Computed values

Crystal & Symmetry & System & Theory & Remark & Result \\
\hline
Al$_2$O$_3$ film on the Ge(001) substrate & - & Al atom (bonded to 4 O at 1.72 to 1.78 Å; 5.6 Å into the amorphous Al2O3 from the interface) in a stack & PBEsol ΔSCF on HSE06 geometries & atoms' shifts narrowly missed their lab check; one small model of the interface; the frozen core made Al's shifts 12% off in test molecules & Al 2p CLS vs. mean BE inside a-Al$_2$O$_3$ -0.51 eV; initial-state ΔBE(Al 2p) vs. mean line in the a-Al$_2$O$_3$ interior -0.51 eV; final-state (relaxation) component of the Al 2p chemical shift referenced to the mean peak position inside the amorphous Al$_2$O$_3$ 0.00 eV \\
amorphous SiO$_2$ with 4.1 OH/nm² & - & H2O adsorbed on a full inhibitor layer of methanesulfonic acid (bound by MeSO3H + OH* → CH3SO3* + H2O; 3.4 per nm²), 1.45 nm² cell & rev-vdW-DF2//r2SCAN+rVV10 & r2SCAN+rVV10 missed its lab check on layers' densities and losses; one patch of a glass that a learned potential made; the slab has a lower form & adsorption energy for molecular (undissociated) adsorption, negative if favourable -0.54 eV \\
AlEt3 adsorbed on bare TiN(111), ending in Ti & - & coverage 1.08 per nm², reacted: split into AlC2H5 (on Ti), C2H2 (on Ti), 4 × H (on Ti) and C2H4 (on Ti), 2 Al-C and 4 C-H bonds opened & rev-vdW-DF2 & the same calculation in r2SCAN+rVV10 missed its lab check; counts from the monomer, though the vapour can be largely dimers; other products may be lower & reactive adsorption energy relative to the gas-phase molecule (negative = exothermic) -8.91 eV \\
an isolated pair of neutral P and Ba atoms & - & lowest electronic state found, head-on collision, by centre-of-mass energy & scalar-relativistic MP2 & not checked against measurements & r$_{min}$(E = 1 eV) 2.039 Å; r$_{min}$(E = 3 eV) 1.914 Å; r$_{min}$(E = 30 eV) 1.439 Å; r$_{min}$(E = 100 eV) 1.135 Å; r$_{min}$(E = 300 eV) 0.836 Å \\
clean (0001) facet of Ru & - & (1-ethyl-1,4-cyclohexadiene)(ethylbenzene)ruthenium adsorbed on a full inhibitor layer of (dimethylamino)trimethylsilane (bound by SiMe3(NMe2) → SiC5H14N* + ½ H2; 1.9 per nm²), 1.57 nm² cell & transition-state theory on optB88-vdW//r2SCAN+rVV10 & not checked against measurements; with estimated vibrations & base-10 logarithm of the rate constant for desorption of the intact molecule in s⁻¹ at 150 °C 12.2 \\
zinc-blende ZnS(110), with one H2S for each top Zn, a third of them split into SH and H & - & etch step *Zn + *SH + HBr(g) → *Zn-Br + H2S(g) (HBr turning SH into H2S), 1.22 nm² cell & r2SCAN+rVV10 & the reference surface relaxed to a lower form; the saddle covers only part of the step & QTAIM charge of the reacting S atom in the transition state -0.23 e; QTAIM charge of the reacting Br atom in the transition state -0.64 e; QTAIM charge of the reacting H atom in the transition state 0.16 e \\
monoclinic HfO$_2$ & P2$_1$/c, no. 14 & diffusion of interstitial manganese, path: the lowest for long-range travel along one line, charge +2 & r2SCAN & a change of spin could lower the barrier; the supercell may bias an open shell's anisotropy; a doubtful electronic state; not checked against measurements & diffusion barrier at -1.5% volume change under isotropic (hydrostatic) strain 3.562 eV; diffusion barrier at +1.5% volume change under isotropic (hydrostatic) strain 3.224 eV; migration energy at -2% biaxial strain in the (001) plane 3.365 eV; migration energy at -1% strain under uniaxial stress along [100] 3.419 eV; migration energy at +1% strain under uniaxial stress along [100] 3.332 eV \\
aqueous cleavage of the Si-O bond of Si(OH)2-O in the ring Si(OH)2O(Si(OH)2O)3 (a cluster model of SiO2) by acid hydrolysis with H3O⁺ & - & 3 further explicit waters, etchant at 1 mol/L, an alternative to the lowest path found, associative path & LC-ωPBE-D3(BJ)/SMD//B3LYP-D4 & this method missed its lab check; probably too high, as the hydronium must stay beside the bond & Δ‡G at 25 °C (greatest increase from the reactants or any preceding local minimum) 88.2 kJ mol⁻¹ \\
B substituting for Si at the (131) twin boundary in C54 TiSi2 & - & 1.37 solute atoms per nm², with a the shortest axis and c the longest & RPBE & not checked against measurements & ΔE$_{seg}$, most stable site, referenced to the like site in bulk TiSi$_2$ (negative for binding) -0.92 eV \\
gas-phase dissociative electron attachment e⁻ + NEt3 → NEt2⁻ + C2H5 & - & parent molecule: triethylamine & CCSD(T)//ωB97X-D3(BJ) & not checked against measurements & thermochemical onset at 0 K 2.45 eV \\
amorphous Si3N4 with 4.3 NH2 and 4.3 NH per nm² & - & reaction BuNH2 → C4H11N* (in which the surface's N-Si bond parts; BuNH2 = butylamine), 1.16 nm² cell, gas at 10 Pa & transition-state theory on r2SCAN+rVV10 & this method missed its lab check on sticking probabilities; its edge-sharing tetrahedra may be unusually reactive; one patch of a glass that a learned potential made; the slab has a lower form & Arrhenius parameter E$_a$ for the rate constant from the adsorbed state at 250 °C 0.98 eV; log10 of the frequency factor for reaction of the adsorbed molecule in s⁻¹ at 250 °C 13.2; log10 of the surface reaction rate constant relative to the adsorbed state, k in s⁻¹, T = 250 °C 3.7; log₁₀ of the forward reaction rate per surface site (s⁻¹) at 250 °C, back reaction ignored -2.8 \\
PrAlO$_3$ crystallizing in the ilmenite structure type & - & stress-free & r2SCAN+rVV10 & not checked against measurements; the ilmenite-type cell's phonons weren't tested & E$_{rel}$ (perovskite reference) 1621.5 meV per formula unit \\
interstitial Si inside the layer in free-standing monolayer 2H-MoSe2 & - & - & r2SCAN+rVV10 & the same atoms are lower as another defect; not checked against measurements & formation energy when neutral (from diamond-structure Si) 3.21 eV \\
SnNi$_2$Hf$_2$ & P4/mbm, no. 127 & - & r2SCAN + SOC & not checked against measurements; the lattice has imaginary phonons at 295 K in one or more functionals & A$_{FS}$ (sum of spin-up and spin-down) 17.7 Å⁻²; mean Fermi velocity v$_F$ 5.22 ×10⁵ m/s; density of states at the Fermi level 0.370 states/(eV atom) \\
gaseous BH3(NHMe2) & - & name: (dimethylamine)trihydridoboron & ωB97M-V//ωB97X-D3(BJ) & - & energy change of the cation on relaxation from the neutral geometry -1.46 eV \\
zinc-blende BAs & - & $\mathrm{P_{i}}$, charge -1 & PBEsol & from a small supercell, whose images affect the defect strongly & minimum phosphorus–boron separation r$_{min}$ 1.87 Å; radial force constant of the shortest P–B pair 14.0 eV/Å²; d(P–B) for the 2nd closest B atom 1.92 Å; bond-stretching force constant between phosphorus and its 2nd closest boron atom 11.3 eV/Å²; minimum phosphorus–arsenic separation r$_{min}$ 2.12 Å; radial force constant of the shortest P–As pair 18.2 eV/Å² \\
gas-phase reaction [GaMeCl2]2 → 2 GaMeCl2 & - & - & ωB97M-V//PBE0-D3(BJ) & - & dissociation enthalpy (T = 298 K) 101.0 kJ mol⁻¹; free energy change ΔG for the reaction at 298 K, 1 bar 46 kJ mol⁻¹; free energy change ΔG for the reaction at 500 K, 1 bar 7 kJ mol⁻¹; free energy change ΔG for the reaction at 700 K, 1 bar -32 kJ mol⁻¹ \\
the gas-phase dissociative ionization e⁻ + SiH2(SMe2) → SiH2⁺ + Me2S + 2 e⁻ & - & - & r2SCAN-D4//ωB97X-D3(BJ) & not checked against measurements & thermochemical onset at 0 K 10.22 eV \\
amorphous phase of In-Ga-Zn-O with 1:3:2 cation stoichiometry & - & O atom (bonded to 2 Ga and 1 Zn; 3.51 Å from the defect) at an O vacancy holding one H (charge +1; as H on metal; the missing O was bonded to 1 In, 1 Ga and 1 Zn; nearest metals Zn at 1.8 Å, In at 2.2 Å, Ga at 2.7 Å, Zn at 3.3 Å and Zn at 3.7 Å) & HSE06 on r2SCAN geometries & such values missed their lab check; a learned potential made the glass & C_Q(¹⁷O) 5.29 MHz \\
*CH$_3$CH(CH$_3$)NCHCHN → *CH$_3$CH(CH$_3$)NCHCH + *N on the Ni/Si-terminated NiSi(111) facet & - & - & RPBE//rev-vdW-DF2 & not checked against measurements & reaction energy with each species adsorbed separately -0.64 eV \\
cerium-doped HfO$_2$, antipolar orthorhombic phase (Pbca), dopant concentration 6.25% of cation sites & - & clamped to the polar phase's (111) plane at +2% biaxial strain, in its own lowest orientation, one quasi-random Hf30Ce2O64 cell & PBEsol & not checked against measurements & minimum pseudocubic lattice parameter 5.077 Å; intermediate edge length of the pseudocubic cell 5.106 Å; max(a$_{pc}$, b$_{pc}$, c$_{pc}$) 5.277 Å \\
bare Si(001)-2×1 surface & - & reaction C (second layer) + Si (top layer) → C (top layer) + Si (second layer) (direct exchange between the top two layers; the two bonded atoms swap places directly, with no adatom or vacancy to help), 2.36 nm² cell & RPBE//r2SCAN+rVV10 & not checked against measurements; a bare dimer is flat rather than buckled in some state & energy of reaction -0.38 eV; reaction energy for forming the product at the most favorable site found -0.51 eV \\
monoclinic ZrO$_2$ & - & $\mathrm{N_{i}}$, with the pure elements as reservoirs & r2SCAN with HSE06 band edges & a lower state may be missing; not checked against measurements & energy of defect formation with the Fermi level at the gap centre 4.33 eV; stable charge state q at midgap E$_F$ -1 e \\
clean CoSi$_2$(111) with the surface stacking sequence Si/Co/Si & - & surface Si atom (bonded to 2 Co and 2 Si, and to C of the adsorbate; level with the adsorbate-free surface's top heavy atom; one of 2 alike) beside intact adsorbed CF, coverage 0.91 per nm² & r2SCAN+rVV10 & at best metastable, as a reacted form is lower; a bond of the surface opens & smallest bonded Si–Co distance 2.34 Å; longest Si–Co bond length 2.35 Å; d$_{min}$(Si–Si) 2.50 Å; length of the longest silicon–silicon bond 2.51 Å; Si–C(ads) bond length 1.99 Å \\
bare Mo(110) versus amorphous Si3N4 with 4.3 F and 4.3 NH per nm² & - & initial uptake of MoCl5 after the inhibitor (dimethylamino)trimethylsilane (100 Pa; a layer with a one-molecule gap in each cell wherever it stays), precursor at 10 Pa & transition-state theory on optB88-vdW//r2SCAN+rVV10 (no better than guessing on published processes) & r2SCAN+rVV10 missed its lab check on sticking probabilities; first steps on ideal surfaces, not a film's selectivity; one patch of a glass that a learned potential made; the limits are for a further step that takes 1 s or no time; the slab has a lower form; this approach missed its lab check on selectivity; uptake on Mo(110) may be too high & lower limit of log10 of the uptake rate on Mo(110) over that on fluorinated Si3N4 (250 °C) 0.2; lower limit of log10 of the uptake rate on Mo(110) over that on fluorinated Si3N4 (400 °C) 0.8; lower limit of log10 of the uptake rate on Mo(110) over that on fluorinated Si3N4 (550 °C) 1.4; upper limit of log10 of the uptake rate on Mo(110) over that on fluorinated Si3N4 (250 °C) 3.1; upper limit of log10 of the uptake rate on Mo(110) over that on fluorinated Si3N4 (400 °C) 3.4; upper limit of log10 of the uptake rate on Mo(110) over that on fluorinated Si3N4 (550 °C) 3.5 \\
gaseous MoO2(OSiBr(OSiH3)2)Br & - & - & ωB97X-D3(BJ) & - & molecular dipole moment 2.09 D \\
reaction Mo(C6H6)* → Mo* + C6H6* on Mo(110) precovered with 4.5 CN per nm² & - & 1.12 nm² cell & harmonic transition-state theory on r2SCAN+rVV10//rev-vdW-DF2 & the same calculation in rev-vdW-DF2 missed its lab check on clean surfaces' barriers; the layer rearranges into a higher form than its reference, and a lower one may exist; only an estimate, as no saddle converged & lg(k$_{fwd}$/s⁻¹) at 200 °C -14.8; lg(k$_{fwd}$/s⁻¹) at 300 °C -10.0; lg(k$_{fwd}$/s⁻¹) at 400 °C -6.5; log10 of the reverse reaction rate per site in s⁻¹ at unit coverages and 300 °C -6.2 \\
rutile GeO$_2$ & P4$_2$/mnm, no. 136 & $\mathrm{V_{Ge}}$, charge -2, spin 1, about Ci symmetry, nucleus: Ge with 6 O at 1.87 to 1.94 Å, 3.27 Å from the atom with the most spin, mean of 2 alike & HSE06 & - & nuclear quadrupole coupling constant C$_Q$ of ⁷³Ge 17.6 MHz; quadrupolar asymmetry parameter η$_Q$ 0.76; Voronoi spin population of the atom -0.001 electrons; p-orbital spin population in the atom's PAW sphere -0.001 electrons \\
short-circuited CoSi$_2$/o-Hf$_{0.5}$Zr$_{0.5}$O$_2$/CoSi$_2$ heterostructure (polar Pca2_1 phase, Si-terminated electrodes, all layers (001)-oriented) & - & 8 cation planes thick, ordered alloy, fluorite-type CoSi2 strained to fit the film, abrupt single-domain model, polarization counted from cubic fluorite, with 1 O removed for each outermost cation at its top interface, polarized toward the top interface, planes counted from the interface that the polarization points away from & r2SCAN+rVV10 & not checked against measurements; the electrode is strained by up to 5.1% & mean net Bader charge on the cations of cation layer 7 2.64 e; mean net Bader charge on the cations of cation layer 8 2.02 e \\
gas-phase oxidative addition of CH$_3$CH$_2$I to RhCl(CO)$_2$ to form Rh(C$_2$H$_5$)ClI(CO)$_2$ & - & - & transition-state theory with Eckart tunneling on CCSD(T)//ωB97X-D3(BJ) & the same calculation in ωB97M-V missed its lab check on rates; may be far slower at low pressure; backside and radical paths weren't searched; its basis overbinds saddles with such heavy atoms, so the barrier is probably too low & common logarithm of the high-pressure limiting rate coefficient in cm³ molecule⁻¹ s⁻¹ at 100 °C -15.4; common logarithm of the high-pressure limiting rate coefficient in cm³ molecule⁻¹ s⁻¹ at 200 °C -15.4; common logarithm of the high-pressure limiting rate coefficient in cm³ molecule⁻¹ s⁻¹ at 300 °C -15.3; common logarithm of the high-pressure limiting rate coefficient in cm³ molecule⁻¹ s⁻¹ at 400 °C -15.3 \\
low-density a-InGaZnO$_4$ model with ρ = 4.75 g·cm⁻³ & - & In atom (bonded to 5 O; 2.60 Å from the defect) at interstitial H (charge +1; as a hydroxyl; nearest metals In at 2.6 Å, In at 2.6 Å, Zn at 3.7 Å, Zn at 3.7 Å and Zn at 3.8 Å) & HSE06 on r2SCAN geometries & such values missed their lab check, which had only other elements; a learned potential made the glass; the sign means little, as η is near 1 & C_Q(¹¹⁵In) -199 MHz \\
clean bixbyite Sc$_2$O$_3$(111) & - & reaction Sc* + SiCl4(g) → [1 Si in Sc's place, with 1 Cl adsorbed]* + ScCl3(g) at a top Sc atom (originally bonded to 5 O), 1.67 nm² cell & rev-vdW-DF2//r2SCAN+rVV10 & not checked against measurements & ΔE of the conversion reaction -0.92 eV \\